{"compound": "(0 0 1) strontium metaborate surface", "space_group": "Pbcn", "method": "r²SCAN", "surface energy per unit area [J m-2]": 0.38}
{"compound": "(1 1 1) orthorhombic triiron boride surface", "method": "r²SCAN", "surface energy per unit area [J m-2]": 2.63}
{"compound": "(2 1 1) Sc2FeRh5B2 surface", "space_group": "P4/mbm", "method": "r²SCAN", "surface energy per unit area [J m-2]": 2.25}
{"compound": "Rb2NaBiF6", "space_group": "Fm-3m", "system": "(210) surface", "method": "r²SCAN", "surface energy per unit area [J m-2]": 0.30}
{"compound": "(10-11) PdRhO2 delafossite surface", "method": "r²SCAN", "surface energy per unit area [J m-2]": 1.57}
{"compound": "CaNbO3", "space_group": "Pnma", "system": "(101) surface", "method": "GGA-PBEsol", "surface energy per unit area [J m-2]": 1.29}
{"compound": "(10-17) Mg2RhCu3 surface", "space_group": "R-3m", "method": "r²SCAN", "surface energy per unit area [J m-2]": 1.54}
{"compound": "ferroelectric LiTaO3", "space_group": "R3c", "system": "(01-12) surface", "method": "r²SCAN", "surface energy per unit area [J m-2]": 1.07}
{"compound": "(1 3 0) ZnSnAsP surface", "space_group": "Cc", "method": "r2SCAN+rVV10", "surface energy per unit area [J m-2]": 0.89}
{"compound": "(0 1 0) GaAl3N4 surface", "space_group": "Pm", "method": "r²SCAN", "surface energy per unit area [J m-2]": 2.37}
{"compound": "(1 1 0) pyrochlore neodymium zirconate surface", "method": "r²SCAN", "surface energy per unit area [J m-2]": 1.24}
{"compound": "(10-11) CaAl2Sb2O7 surface", "space_group": "R32", "method": "r²SCAN", "surface energy per unit area [J m-2]": 0.72}